First-principles data

Q: What does rev-vdW-DF2 give for an ordered monolayer of the thiol C12H10S (R-SH → RS* + ½ H2, R = biphenyl-4-yl) on adsorbate-free Ir(111) surface (5.24 molecules per square nanometre, with 2 in the computational cell) (remark: this kind of calculation missed its lab check)?
A: The monolayer thickness (from the uncoated surface's top atom to the molecules', not counting H) is 10.5 Å.

Task: estimate the rev-vdW-DF2 result for an ordered monolayer of the alkyne C14H26 (R-C≡CH → RCC* + ½ H2, R = dodecyl) on adsorbate-free Ta(110) surface (5.21 molecules per square nanometre, with 2 in the computational cell) (remark: this kind of calculation missed its lab check).
Answer: monolayer thickness (from the uncoated surface's top atom to the molecules', not counting H) 16.1 Å

Q: What does rev-vdW-DF2 give for an ordered monolayer of the thiol C12H26S (R-SH → RS* + ½ H2, R = dodecyl) on adsorbate-free Cu(110) surface (5.58 molecules per square nanometre, with 1 in the computational cell) (remark: this kind of calculation missed its lab check; without the metal adatoms that real thiolates bind)?
A: The monolayer thickness (from the uncoated surface's top atom to the molecules', not counting H) is 16.4 Å.

Q: What does rev-vdW-DF2 give for an ordered monolayer of the thiol C7H8S (R-SH → RS* + H*, R = benzyl, H* on a surface anion) on uncoated rutile-phase SnO2(110) (2.33 molecules per square nanometre, with 1 in the computational cell) (remark: this kind of calculation missed its lab check; sensitive to the slab's thickness)?
A: The monolayer thickness (from the uncoated surface's top atom to the molecules', not counting H) is 3.5 Å.

Task: estimate the rev-vdW-DF2 result for an ordered monolayer of the alcohol C8H18O (R-OH → RO* + H*, R = octyl, H* on a surface anion) on uncoated rutile-phase GeO2(110) (4.2 molecules per square nanometre, with 3 in the computational cell) (remark: this kind of calculation missed its lab check; sensitive to the slab's thickness; protons moved, so the layer isn't quite the equation's product).
Answer: monolayer thickness (from the uncoated surface's top atom to the molecules', not counting H) 8.2 Å

Q: What does rev-vdW-DF2 give for an ordered monolayer of the amine C6H7N (R-NH2 → RNH2*, R = phenyl) on adsorbate-free Ru(10-10) surface (4.36 molecules per square nanometre, with 2 in the computational cell) (remark: this kind of calculation missed its lab check)?
A: The monolayer thickness (from the uncoated surface's top atom to the molecules', not counting H) is 5.8 Å.

Task: estimate the rev-vdW-DF2 result for an ordered monolayer of C6H6O (R-OH → RO* + ½ H2, R = phenyl) on bare (100) surface of TiN (3.74 molecules per square nanometre, with 1 in the computational cell) (remark: this kind of calculation missed its lab check).
Answer: monolayer thickness (from the uncoated surface's top atom to the molecules', not counting H) 4.9 Å

Q: What does rev-vdW-DF2 give for an ordered monolayer of the thiol C18H38S (R-SH → RS* + H*, R = octadecyl, H* on a surface anion) on clean (001) surface of monoclinic ZrO2 (2.48 molecules per square nanometre, with 2 in the computational cell) (remark: this kind of calculation missed its lab check; includes a rearrangement of the surface)?
A: The monolayer thickness (from the uncoated surface's top atom to the molecules', not counting H) is 11.5 Å.